Simulation summary

[HSE06 on r2SCAN geometries] AlN (aluminum nitride) in P6₃mc, no. 186, wurtzite phase, under uniaxial compressive stress in the [0001] direction (remark: not checked against measurements): ideal compressive strength (estimated at r2SCAN's peak strain) = 18.1 GPa
[r2SCAN] C in Fd-3m, in compression along [111], other stresses relaxed (remark: not checked against measurements): ideal compressive strength (first peak of the true stress) = 549.2 GPa, engineering compressive strain at the peak stress = 27.2 %, ratio of the ideal strength to the Young's modulus = 0.445
[PBEsol] Ru in P63/mmc, in compression along [0001], other stresses relaxed (remark: not checked against measurements): ideal compressive strength (first peak of the true stress) = 77.7 GPa, engineering compressive strain at the peak stress = 15.1 %
[r2SCAN] HfO₂ (hafnium oxide) in P2₁/c, no. 14, baddeleyite form with β = 100° and a < b < c, compressive strain applied along [100], remaining strain components free to relax (remark: not checked against measurements): ideal compressive strength (first peak of the true stress) = 17.6 GPa, engineering compressive strain at the peak stress = 12 %, ratio of the ideal strength to the Young's modulus = 0.073
[PBEsol] TaN in P-6m2, WC-type structure, in compression along [2-1-10], other stresses relaxed (remark: not checked against measurements; in r2SCAN an instability sets in before the peak): ideal compressive strength (first peak of the true stress) = 281.0 GPa, engineering compressive strain at the peak stress = 22.7 %
[PBEsol] Al (aluminum) in Fm-3m, no. 225, [100] compression with full transverse and shear relaxation (remark: not checked against measurements): ideal compressive strength (first peak of the true stress) = 8.27 GPa, engineering compressive strain at the peak stress = 11.3 %
[RPBE] NiSi in Pnma, MnP-type structure, axes b < a < c, in compression along [010], other stresses relaxed (remark: not checked against measurements; not well converged with the k-mesh, so an early peak may not be real): ideal compressive strength (first peak of the true stress) = 1.87 GPa, engineering compressive strain at the peak stress = 3.2 %
[PBEsol] LiNbO₃ (lithium niobate) in R3c, no. 161, LiNbO₃-type phase, compressed in the [10-10] direction under uniaxial stress conditions (remark: not checked against measurements; in r2SCAN an instability sets in before the peak): ideal compressive strength (first peak of the true stress) = 47.4 GPa, engineering compressive strain at the peak stress = 21 %